Simulation summary

monoclinic HfO2 (P21/c), N-for-O substitution adjacent to a H interstitial (N_O–H_i), charge +1, spin 1/2, on the O site with 3 Hf at a mean 2.08 Å, about C1 symmetry
functional: HSE06
remark: this charge is never the stable one
net spin on all the H atoms: 0.04 electrons
net spin on all the Hf atoms: 0.01 electrons
net spin on all the N atoms: 0.72 electrons
net spin on all the O atoms: 0.24 electrons

alpha-quartz SiO2 (P3221), P on Si's site next to interstitial H, charge +1, spin 1/2, about C1 symmetry
functional: r2SCAN on HSE06 geometries
remark: this charge is never the stable one
net spin on all the H atoms: 0.00 electrons
net spin on all the O atoms: 0.40 electrons
net spin on all the P atoms: 0.60 electrons
net spin on all the Si atoms: 0.01 electrons